First-principles data

Formula & Space group & Case & Theory & Calculated band gap E_g [eV] \\
\hline
HfGe₃O₈ & P4̄2m & - & optB88-vdW & 1.75 \\
Cu₂CdSnO₄ & C2/m & (100) biaxial strain, ε = -3.6% & revPBE & 0.16 \\
Ca2SiO4 & P-3m1 & - & DFT (PBE) & 4.29 \\
InGaPAs & Pmm2 & +1.5% (001) biaxial strain, out-of-plane dimension fixed & DFT (PBE) & 0.00 \\